Simulation summary

Within DFT (r2SCAN), an O atom (bonded to 1 In and 2 Ga; 3.89 Å from the defect) at interstitial H (charge +1; as a hydroxyl; nearest metals Ga at 2.4 Å, Zn at 2.6 Å, Ga at 2.6 Å, In at 2.7 Å and In at 2.7 Å) in amorphous InGaZnO4 (cooled at 270 K/ps) (remark: not checked against measurements; a learned potential made the glass; without the cell's charged background, about 0.2 eV higher per unit of positive charge; with the core hole its sign may differ) is found to have an O 1s BE shift (initial state only) vs. mean O BE of the defect-free film of -0.13 eV and a ΔEB(O 1s, initial state) with respect to the same site in the defect-free cell of 0.07 eV.

Within DFT (r2SCAN), an O atom (bonded to 3 Ga; 3.16 Å from the defect) at interstitial H (charge +1; as a hydroxyl; nearest metals Ga at 2.4 Å, Ga at 2.5 Å, Ga at 2.8 Å, Ga at 3.3 Å and Ga at 3.3 Å) in a-Ga2O3 (remark: not checked against measurements; a learned potential made the glass; includes a lasting rearrangement of the glass; without the cell's charged background, about 0.2 eV higher per unit of positive charge; with the core hole its sign may differ) is found to have an O 1s BE shift (initial state only) vs. mean O BE of the defect-free film of -0.36 eV and a ΔEB(O 1s, initial state) with respect to the same site in the defect-free cell of 0.26 eV.

Within DFT (r2SCAN), an O atom (bonded to 1 In and 3 Zn; 3.72 Å from the defect) at an O vacancy (charge 0; the missing O was bonded to 3 In and 1 Zn; nearest metals In at 1.2 Å, Zn at 2.1 Å, In at 2.3 Å, In at 3.1 Å and In at 3.2 Å) in non-crystalline In-Zn oxide of metal composition In:Zn = 1:2 (remark: not checked against measurements; a learned potential made the glass; the structure isn't a minimum in HSE06; with the core hole its sign may differ) is found to have an O 1s BE shift (initial state only) vs. mean O BE of the defect-free film of 0.22 eV and a ΔEB(O 1s, initial state) with respect to the same site in the defect-free cell of 0.07 eV.

An O atom (neighbours In at 2.01 Å (which has 5 O), In at 2.07 Å (5 O), In at 2.08 Å (6 O); 2.83 Å from the defect) at an O vacancy (charge 0; the missing O was bonded to 3 In; nearest metals In at 1.7 Å, In at 1.8 Å, In at 2.2 Å, In at 3.2 Å and Ga at 3.6 Å) in amorphous In-Ga-Zn oxide (In:Ga:Zn = 3:1:1) was studied in DFT (r2SCAN) (remark: not checked against measurements; a learned potential made the glass; with the core hole its sign may differ), where its O 1s BE shift (initial state only) vs. mean O BE of the defect-free film equals -0.41 eV and its ΔEB(O 1s, initial state) with respect to the same site in the defect-free cell equals 0.26 eV.

An O atom (bonded to 2 In and 1 Ga; 3.12 Å from the defect) at an O vacancy holding one H (charge -1; as H on metal; the missing O was bonded to 3 In; nearest metals In at 1.5 Å, In at 2.2 Å, Ga at 2.5 Å, In at 2.7 Å and In at 3.5 Å) in a-InGaZnO (In:Ga:Zn = 3:1:2) was studied in DFT (r2SCAN) (remark: not checked against measurements; a learned potential made the glass; it may ionize in a larger cell; metals trap two of the electrons, and in HSE06 such forms are almost never as stable as charge +1; includes a lasting rearrangement of the glass; without the cell's charged background, about 0.2 eV higher per unit of positive charge; with the core hole its sign may differ), where its O 1s BE shift (initial state only) vs. mean O BE of the defect-free film equals 0.48 eV and its ΔEB(O 1s, initial state) with respect to the same site in the defect-free cell equals 0.05 eV.

Within DFT (r2SCAN), an O atom (neighbours Zn at 2.00 Å (which has 4 O), In at 2.10 Å (5 O), In at 2.11 Å (6 O), Zn at 2.13 Å (4 O); 2.59 Å from the defect) at an O vacancy (charge 0; the missing O was bonded to 2 In and 2 Zn; nearest metals In at 1.4 Å, Zn at 2.2 Å, Zn at 2.6 Å, Zn at 2.6 Å and In at 2.7 Å) in amorphous In-Ga-Zn oxide (In:Ga:Zn = 5:1:6) (remark: not checked against measurements; a learned potential made the glass; with the core hole its sign may differ) is found to have an O 1s BE shift (initial state only) vs. mean O BE of the defect-free film of 0.36 eV and a ΔEB(O 1s, initial state) with respect to the same site in the defect-free cell of 0.32 eV.

Within DFT (r2SCAN), an O atom (bonded to 1 In and 4 Zn; 2.95 Å from the defect) at an O vacancy holding one H (charge +1; as H on metal; the missing O was bonded to 1 In and 3 Zn; nearest metals Zn at 2.0 Å, Zn at 2.0 Å, In at 2.4 Å, Zn at 2.4 Å and Zn at 3.2 Å) in non-crystalline In-Zn oxide of metal composition In:Zn = 1:3 (remark: not checked against measurements; a learned potential made the glass; without the cell's charged background, about 0.2 eV higher per unit of positive charge; with the core hole its sign may differ) is found to have an O 1s BE shift (initial state only) vs. mean O BE of the defect-free film of 0.61 eV and a ΔEB(O 1s, initial state) with respect to the same site in the defect-free cell of 0.28 eV.

An O atom (neighbours Ga at 1.82 Å (which has 4 O), Zn at 1.94 Å (4 O), Zn at 2.02 Å (4 O); 2.57 Å from the defect) at interstitial H (charge -1; as H on metal; nearest metals Zn at 1.6 Å, Zn at 1.8 Å, In at 2.9 Å, Zn at 3.0 Å and In at 3.3 Å) in a-InGaZnO (In:Ga:Zn = 1:1:4) was studied in DFT (r2SCAN) (remark: not checked against measurements; a learned potential made the glass; usually not the lowest form at this charge; without the cell's charged background, about 0.2 eV higher per unit of positive charge; with the core hole its sign may differ), where its O 1s BE shift (initial state only) vs. mean O BE of the defect-free film equals -0.57 eV and its ΔEB(O 1s, initial state) with respect to the same site in the defect-free cell equals -0.85 eV.

Within DFT (r2SCAN), an O atom (neighbours Ga at 1.93 Å (which has 3 O), Ga at 1.93 Å (6 O), In at 2.19 Å (6 O); 3.29 Å from the defect) at an O vacancy holding one H (charge -1; as H on metal; the missing O was bonded to 3 In and 1 Ga; nearest metals Ga at 1.7 Å, In at 1.8 Å, In at 2.5 Å, Ga at 3.6 Å and Ga at 3.7 Å) in non-crystalline In-Ga oxide of metal composition In:Ga = 1:1 (remark: not checked against measurements; a learned potential made the glass; metals trap two of the electrons, and in HSE06 such forms are almost never as stable as charge +1; without the cell's charged background, about 0.2 eV higher per unit of positive charge; with the core hole its sign may differ) is found to have an O 1s BE shift (initial state only) vs. mean O BE of the defect-free film of -0.46 eV and a ΔEB(O 1s, initial state) with respect to the same site in the defect-free cell of -0.45 eV.

An O atom (bonded to 3 In; 3.88 Å from the defect) at an O vacancy holding one H (charge -1; as H on metal; the missing O was bonded to 3 In; nearest metals In at 2.0 Å, In at 2.0 Å, In at 2.2 Å, In at 3.3 Å and In at 3.8 Å) in non-crystalline In-Zn oxide of metal composition In:Zn = 2:1 was studied in DFT (r2SCAN) (remark: not checked against measurements; a learned potential made the glass; the structure isn't a minimum in HSE06; it may ionize in a larger cell; metals trap two of the electrons, and in HSE06 such forms are almost never as stable as charge +1; includes a lasting rearrangement of the glass; without the cell's charged background, about 0.2 eV higher per unit of positive charge; with the core hole its sign may differ), where its O 1s BE shift (initial state only) vs. mean O BE of the defect-free film equals -0.26 eV and its ΔEB(O 1s, initial state) with respect to the same site in the defect-free cell equals 0.16 eV.

Within DFT (r2SCAN), an O atom (bonded to 4 Zn; 3.90 Å from the defect) at an O vacancy (charge +2; the missing O was bonded to 4 Zn; nearest metals Zn at 2.1 Å, Zn at 2.3 Å, Zn at 2.3 Å, Zn at 2.4 Å and Zn at 2.9 Å) in non-crystalline Ga-Zn oxide of metal composition Ga:Zn = 1:5 (remark: not checked against measurements; a learned potential made the glass; without the cell's charged background, about 0.2 eV higher per unit of positive charge; with the core hole its sign may differ) is found to have an O 1s BE shift (initial state only) vs. mean O BE of the defect-free film of -0.15 eV and a ΔEB(O 1s, initial state) with respect to the same site in the defect-free cell of -0.03 eV.

An O atom (bonded to 4 In; to 3 In without the defect; 3.93 Å from the defect) at an O vacancy holding one H (charge +1; as H on metal; the missing O was bonded to 3 In and 1 Zn; nearest metals In at 2.0 Å, In at 2.2 Å, Zn at 2.2 Å, In at 2.7 Å and In at 3.5 Å) in a-InGaZnO (In:Ga:Zn = 5:1:3) was studied in DFT (r2SCAN) (remark: not checked against measurements; a learned potential made the glass; without the cell's charged background, about 0.2 eV higher per unit of positive charge; with the core hole its sign may differ), where its O 1s BE shift (initial state only) vs. mean O BE of the defect-free film equals 0.16 eV and its ΔEB(O 1s, initial state) with respect to the same site in the defect-free cell equals 0.17 eV.

An O atom (bonded to 3 Ga; 2.84 Å from the defect) at an O vacancy holding one H (charge +1; as H on metal; the missing O was bonded to 1 In, 1 Ga and 2 Zn; nearest metals Ga at 1.7 Å, Zn at 2.1 Å, Zn at 2.3 Å, In at 2.8 Å and Ga at 3.5 Å) in a-InGaZnO (In:Ga:Zn = 1:3:2) was studied in DFT (r2SCAN) (remark: not checked against measurements; a learned potential made the glass; without the cell's charged background, about 0.2 eV higher per unit of positive charge; with the core hole its sign may differ), where its O 1s BE shift (initial state only) vs. mean O BE of the defect-free film equals 1.01 eV and its ΔEB(O 1s, initial state) with respect to the same site in the defect-free cell equals -0.02 eV.

An O atom (bonded to 2 In and 1 Ga; 3.86 Å from the defect) at interstitial H (charge -1; as H on metal; nearest metals In at 1.9 Å, In at 2.2 Å, In at 2.5 Å, In at 3.4 Å and In at 3.6 Å) in a-InGaZnO (In:Ga:Zn = 10:1:1) was studied in DFT (r2SCAN) (remark: not checked against measurements; a learned potential made the glass; usually not the lowest form at this charge; includes a lasting rearrangement of the glass; without the cell's charged background, about 0.2 eV higher per unit of positive charge; with the core hole its sign may differ), where its O 1s BE shift (initial state only) vs. mean O BE of the defect-free film equals 0.11 eV and its ΔEB(O 1s, initial state) with respect to the same site in the defect-free cell equals -0.06 eV.

Within DFT (r2SCAN), an O atom (bonded to 3 Ga; 2.89 Å from the defect) at interstitial H (charge -1; as H on metal; nearest metals Ga at 1.6 Å, Ga at 2.1 Å, Ga at 3.0 Å, Ga at 3.1 Å and Zn at 3.3 Å) in non-crystalline Ga-Zn oxide of metal composition Ga:Zn = 5:1 (remark: not checked against measurements; a learned potential made the glass; usually not the lowest form at this charge; includes a lasting rearrangement of the glass; without the cell's charged background, about 0.2 eV higher per unit of positive charge; with the core hole its sign may differ) is found to have an O 1s BE shift (initial state only) vs. mean O BE of the defect-free film of 0.38 eV and a ΔEB(O 1s, initial state) with respect to the same site in the defect-free cell of -0.04 eV.

Within DFT (r2SCAN), an O atom (bonded to 4 In; 2.96 Å from the defect) at an O vacancy holding two H (charge 0; as two H on metals; the missing O was bonded to 4 In and 1 Zn; nearest metals Zn at 1.7 Å, In at 2.4 Å, In at 2.6 Å, In at 2.7 Å and In at 2.7 Å) in non-crystalline In-Zn oxide of metal composition In:Zn = 5:1 (remark: not checked against measurements; a learned potential made the glass; with the core hole its sign may differ) is found to have an O 1s BE shift (initial state only) vs. mean O BE of the defect-free film of 0.36 eV and a ΔEB(O 1s, initial state) with respect to the same site in the defect-free cell of 0.03 eV.